{"formula": "intermediate of the gas-phase oxidative addition Ru(chd)(CO)2 + HCl → RuH(chd)Cl(CO)2", "case": "singlet, with both the old and the new bonds; chd: 1,3-cyclohexadiene", "xc": "ωB97X-D3(BJ)", "d(Cl–H) for the bond broken by the reaction [Å]": 1.33, "Mayer bond order of the reaction's scissile Cl–H bond": 0.80, "distance between the Ru and Cl atoms that become bonded in the reaction [Å]": 2.69, "Ru-Cl MBO (bond formed on reaction)": 0.33, "distance between the Ru and H atoms that become bonded in the reaction [Å]": 2.04, "Ru-H MBO (bond formed on reaction)": 0.14}